DFT results

Rh2VGe in I4/mmm; PBE; volumetric mass density 9.83 g/cm³; cohesive energy 5.62 eV/atom; density of states at the Fermi level 0.85 per eV per atom
Cs2PdF4 in P4_2/mnm; r²SCAN+rVV10; volumetric mass density 4.58 g/cm³; cohesive energy 3.75 eV/atom
RbAgTiF7 in P2_1; r²SCAN+U; volumetric mass density 3.97 g/cm³; signed distance to the hull of all other phases (positive above) 25 meV/atom
RbCN in R3m; PBEsol; volumetric mass density 2.92 g/cm³; vs lab value: RbCN (cubic, Fm-3m): density 2.32 g/cm³
MgGeF6 in R-3; r²SCAN+rVV10; volumetric mass density 3.84 g/cm³; signed distance to the hull of all other phases (positive above) -117 meV/atom; cohesive energy 4.58 eV/atom
RbMoBr6 in R-3m; r²SCAN+rVV10; volumetric mass density 4.33 g/cm³; signed distance to the hull of all other phases (positive above) 31 meV/atom; cohesive energy 2.90 eV/atom
CsHgAs in P63/mmc; HSEsol; volumetric mass density 6.66 g/cm³; signed distance to the hull of all other phases (positive above) -44 meV/atom
VOF in P41212; r2SCAN; volumetric mass density 4.36 g/cm³; signed distance to the hull of all other phases (positive above) 30 meV/atom; cohesive energy 5.74 eV/atom; vs lab value: VOF (rutile, P42/mnm): density 4.46 g/cm³ (directly observed density)
K3Sc5O9 in P-3m1; PBE; volumetric mass density 3.25 g/cm³; signed distance to the hull of all other phases (positive above) 66 meV/atom; cohesive energy 5.93 eV/atom
Li3AgGe in R-3m; r²SCAN+rVV10; volumetric mass density 4.39 g/cm³; signed distance to the hull of all other phases (positive above) 26 meV/atom; cohesive energy 2.70 eV/atom; density of states at the Fermi level 0.24 per eV per atom
BiBr in C2/m; vdW-DF-cx; volumetric mass density 7.07 g/cm³; signed distance to the hull of all other phases (positive above) 31 meV/atom
Ti3O4 in I4/mmm; PBE; volumetric mass density 4.88 g/cm³; signed distance to the hull of all other phases (positive above) 28 meV/atom; cohesive energy 6.81 eV/atom; density of states at the Fermi level 0.33 per eV per atom
Cu2Fe(CN)4 in C2/m; r2SCAN; volumetric mass density 2.92 g/cm³; signed distance to the hull of all other phases (positive above) 345 meV/atom; cohesive energy 5.33 eV/atom
MgPt3O6 in Cmmm; r2SCAN; volumetric mass density 10.46 g/cm³; signed distance to the hull of all other phases (positive above) -45 meV/atom; cohesive energy 4.71 eV/atom
Zn3Fe9O16 in P-4m2; r²SCAN+U; volumetric mass density 5.24 g/cm³; signed distance to the hull of all other phases (positive above) 4 meV/atom
Ni5Mn7F24 in P312; r²SCAN+U; volumetric mass density 4.36 g/cm³
ThP2S6 in P42/m; r²SCAN+rVV10; volumetric mass density 3.43 g/cm³; signed distance to the hull of all other phases (positive above) -47 meV/atom; cohesive energy 4.54 eV/atom
Cs2NaGaF6 in I-4; r2SCAN; volumetric mass density 4.26 g/cm³; signed distance to the hull of all other phases (positive above) 138 meV/atom; cohesive energy 3.99 eV/atom
RbCr2O4 in C2/m; PBE; volumetric mass density 4.22 g/cm³; signed distance to the hull of all other phases (positive above) 71 meV/atom; cohesive energy 4.96 eV/atom; density of states at the Fermi level 0.73 per eV per atom
Ni5V2O8F4 in C2/m; r²SCAN+rVV10; volumetric mass density 4.87 g/cm³; signed distance to the hull of all other phases (positive above) 17 meV/atom; cohesive energy 5.27 eV/atom
NbCo3B2 in P6_422, no spin; PBE; volumetric mass density 8.23 g/cm³; cohesive energy 6.23 eV/atom; density of states at the Fermi level 0.47 per eV per atom
Sc3Cr2O3Cl9 in P-3; r²SCAN+rVV10; volumetric mass density 3.09 g/cm³; signed distance to the hull of all other phases (positive above) 2 meV/atom; cohesive energy 4.90 eV/atom
Th3MnSb4N2 in P4mm; r2SCAN; volumetric mass density 8.53 g/cm³; signed distance to the hull of all other phases (positive above) 65 meV/atom; cohesive energy 5.24 eV/atom; density of states at the Fermi level 0.21 per eV per atom
K2Al2As2O7 in P-3m1; r²SCAN+rVV10; volumetric mass density 3.15 g/cm³; signed distance to the hull of all other phases (positive above) -15 meV/atom; cohesive energy 5.08 eV/atom
Eu4Be3Si5 in P-6m2; r2SCAN; volumetric mass density 5.40 g/cm³; signed distance to the hull of all other phases (positive above) 5 meV/atom; cohesive energy 4.16 eV/atom; density of states at the Fermi level 0.62 per eV per atom
MnNbBr6 in R-3; r²SCAN+U+rVV10; volumetric mass density 4.76 g/cm³; signed distance to the hull of all other phases (positive above) 83 meV/atom
PdSe5 in P-1; r²SCAN+rVV10; volumetric mass density 5.64 g/cm³; signed distance to the hull of all other phases (positive above) 86 meV/atom; cohesive energy 3.07 eV/atom
Zr2TiAl3Si4 in Cmmm; PBE; volumetric mass density 4.32 g/cm³; signed distance to the hull of all other phases (positive above) -1 meV/atom; cohesive energy 5.19 eV/atom; density of states at the Fermi level 0.23 per eV per atom
CsRuAs in P4/nmm; PBEsol; volumetric mass density 6.43 g/cm³; density of states at the Fermi level 0.30 per eV per atom
TaNiPt in Pbcm; r2SCAN; volumetric mass density 16.42 g/cm³; signed distance to the hull of all other phases (positive above) 39 meV/atom; cohesive energy 6.65 eV/atom; density of states at the Fermi level 0.39 per eV per atom
Nb4N5 in I4/m; r²SCAN+rVV10; volumetric mass density 7.28 g/cm³; signed distance to the hull of all other phases (positive above) 29 meV/atom; cohesive energy 6.97 eV/atom; density of states at the Fermi level 0.19 per eV per atom
Ga4SiSe2 in R3m; PBE; volumetric mass density 4.54 g/cm³; signed distance to the hull of all other phases (positive above) 132 meV/atom; cohesive energy 3.11 eV/atom; density of states at the Fermi level 0.07 per eV per atom